Calculated properties

With LDA, we obtain for LiH3N3C3Se3Cl (R3m, no. 160) a theoretical energy band gap of 0.67 eV. Calculations on CuLaSb (P6_3/mmc, no. 194) with r2SCAN yield a theoretical energy band gap of 0.00 eV. With PBEsol+DMFT, we obtain for Co3Nb3Pt2 (Pmm2, no. 25) (using the Mo3Co3Pt2 cell parameters) a maximum long-time d-shell magnetic moment in the paramagnetic phase of 0.762 Bohr magnetons, a maximum equal-time d-shell moment of 1.726 Bohr magnetons and a ratio of the quasiparticle effective mass to the band mass of 1.888. Calculations on NiSiZr2 (Pmmn, no. 59) with r2SCAN yield an electronic density of states near the Fermi level (within about 0.4 eV) of 0.808 states/eV per atom and a relative energy E_rel (reference: Pmma ordering) of -108.3 meV atom⁻¹. With LDA, we obtain for ScGaO3 (P63/mmc) (on the lattice of ScInO3) a harmonic mean of the directional hole effective masses of 0.531 mₑ. With RPA@PBEsol, we obtain for CoNiRuV (Pmmm, no. 47) (remark: doubtful: it includes the strain energy of another functional's geometry) a ΔHf of -0.13 eV per atom. With PBEsol, we obtain for H6RhY (R-3m, no. 166) (uniaxial [0001] strain of -2%) a cell volume per atom of 7.8 Å³ per atom. With r2SCAN, we obtain for Ba3FeO9Ta2 (P-3m1, no. 164) a magnetization M of 0.27 μ_B/atom.